{"compound": "inverse perovskite AlSc₃C", "method": "r²SCAN", "average net Bader charge per Sc atom [e]": 1.53, "average net Bader charge per Al atom [e]": -2.22, "average net Bader charge per C atom [e]": -2.38}
{"compound": "intermetallic MgRh₄Zn₅", "space_group": "C2/m", "method": "r²SCAN", "average net Bader charge per Mg atom [e]": 1.59, "average net Bader charge per Rh atom [e]": -0.75, "average net Bader charge per Zn atom [e]": 0.28}
{"compound": "CdZnSeS", "space_group": "R3m", "method": "r²SCAN", "average net Bader charge per Cd atom [e]": 0.82, "average net Bader charge per Zn atom [e]": 0.95, "average net Bader charge per Se atom [e]": -0.82, "average net Bader charge per S atom [e]": -0.95}
{"compound": "chromium nitride (Cr₃N)", "space_group": "C222₁", "method": "r²SCAN", "average net Bader charge per Cr atom [e]": 0.56, "average net Bader charge per N atom [e]": -1.69}
{"compound": "intermetallic U₃NiRu₂Al₃", "space_group": "P6̄2m", "method": "r²SCAN", "average net Bader charge per U atom [e]": 1.18, "average net Bader charge per Ni atom [e]": -2.63, "average net Bader charge per Ru atom [e]": -1.96, "average net Bader charge per Al atom [e]": 1.01}
{"compound": "intermetallic NiBi₂", "space_group": "C2/m", "method": "r²SCAN", "average net Bader charge per Ni atom [e]": -0.28, "average net Bader charge per Bi atom [e]": 0.14}
{"compound": "Mo₂P₃O₁₂", "space_group": "P1", "method": "r2SCAN+U", "average net Bader charge per Mo atom [e]": 2.71, "average net Bader charge per P atom [e]": 3.92, "average net Bader charge per O atom [e]": -1.43}
{"compound": "intermetallic VCoPd₆", "space_group": "P4/mmm", "method": "r²SCAN", "average net Bader charge per V atom [e]": 1.31, "average net Bader charge per Co atom [e]": 0.54, "average net Bader charge per Pd atom [e]": -0.31}